First-principles data

ZrHfO4 in Pc, carbon–titanium complex (CO–TiHf), polar orthorhombic phase, Hf and Zr in alternate (001) planes, charge +1, spin 1/2, on the O site with 2 Hf and 1 Zr at a mean 2.11 Å, about C1 symmetry, nucleus: O with 2 Hf at 2.12 to 2.24 Å and 2 Zr at 2.15 to 2.24 Å, 4.75 Å from the atom with the most spin by DD-PBE0 on HSE06 geometries (remark: this charge is never the stable one) → isotropic ¹⁷O hyperfine coupling a -7.69 MHz, axial ¹⁷O hyperfine coupling b (A∥ = a + 2b) -1.39 MHz, quadrupole coupling eQVzz/h of ¹⁷O -1.46 MHz, net spin on the atom (in its Voronoi cell) 0.009 electrons